Computed values

Calculations on a trimethylgallium molecule adsorbed on the bare (110) surface of GaP (coverage 0.80 × 10¹⁴ cm⁻², molecular state) with r²SCAN+rVV10 (remark: at best metastable, as a reacted form is lower in r2SCAN+rVV10) yield a shortest bond from adsorbate Ga to surface P of 2.56 Å, a maximum change in Ga–C bond length upon adsorption of 0.053 Å and a maximum change in C–H bond length upon adsorption of 0.012 Å.